Compound & Space group & Method & Remark & net magnetic moment μ [Bohr magnetons per atom] \\
\hline
CaCrRhO$_4$ & No. 74 & r2SCAN+U & the magnetic order is undecided & 0.43 \\
BaRh$_3$B$_2$ & No. 191 & DFT (r2SCAN) & - & 0.00 \\
Li3Fe5Mo2O10 & P-1 & r2SCAN+U & - & 0.00 \\
LaPdIn$_4$ & No. 63 & DFT (r2SCAN) & - & 0.00 \\
WICl2 & Cmcm & r2SCAN+U+rVV10 & - & 0.75 \\
Ca$_2$FeO$_3$Br & No. 107 & r2SCAN+rVV10 & - & 0.00 \\
Li$_2$MgH$_4$ & No. 55 & DFT (r2SCAN) & - & 0.00 \\
Cu$_2$HgHfTe$_4$ & No. 144 & HSEsol & - & 0.00 \\
CoH & P63mc & DFT (r2SCAN) & - & 0.81 \\
Bi$_2$Te$_3$ & No. 12 & DFT (PBE) & - & 0.00 \\
Ir$_3$In$_3$Si$_4$ & No. 229 & DFT (PBE) & - & 0.00 \\
Hg$_3$C$_2$H$_2$ & No. 199 & r2SCAN+rVV10 & - & 0.00 \\
MgIn$_2$Te$_4$ & No. 82 & r2SCANh & - & 0.00 \\
Sc$_2$PdIn & No. 225 & DFT (PBE) & - & 0.00 \\
K4Ta3NbO12 & R-3m & hybrid DFT (HSE06) & - & 0.00 \\
BiInTe$_3$ & No. 156 & rev-vdW-DF2 & - & 0.00 \\